DFT results

With DFT-HSE06, we obtain for Sc on a lattice site in diamond cubic silicon (charge 0, spin 1/2, about Cs symmetry, nucleus: Si with 3 Si at 2.32 Å and 1 Sc at 2.67 Å, with the most spin) (remark: sensitive to the k-mesh; rough, as it's sensitive to the k-mesh; the isotropic part lacks core polarization) an isotropic hyperfine interaction with the ²⁹Si nucleus of -78.5 MHz and an anisotropic part b of the silicon-29 hyperfine interaction (where A∥ = a + 2b) of -49.8 MHz.